Calculated properties

## Nb3VC2 [P3m1], +3% shear strain between [1-100] and [11-20]
DFT-PBE results
remark: doubtful: the k-mesh, or the interpolation on it, may be too coarse
lowest q = 0 optical phonon frequency ν_opt (minus sign if imaginary): 63.07 cm⁻¹

## SnTaZrS6 [P3m1, #156], under 4 GPa
PBE+D3(BJ) results
calculated VBM–CBM gap: 0.0 eV

## In3Cu7 [C2, #5], uniaxial strain ε = +2% along [010]
DFT-PBEsol results
calculated VBM–CBM gap: 0.0 eV

## SnC [F-43m, #216], in the unit cell of TiC
optB88-vdW results
conduction-band effective mass: 0.29 m_e

## NiCu2Ag3Sb2 [Amm2, #38]
DFT-PBEsol results
volume per atom: 16 A^3/atom

## ordered Mg0.75Zn0.25O [Pmmm, #47], uniaxially strained by -3% along [100], zero transverse strain
PW91 results
calculated min. direct gap: 3.693 eV

## ZrSrO2 [R3m, #160]
vdW-DF-C09 results
volume per atom: 19 A^3/atom

## SnHfZn2O6 [R3, #146], -1.2% biaxial strain parallel to (11-20)
DFT-PBEsol results
remark: doubtful
directional harmonic mean hole mass ⟨1/mh*⟩⁻¹: 4.844 m_e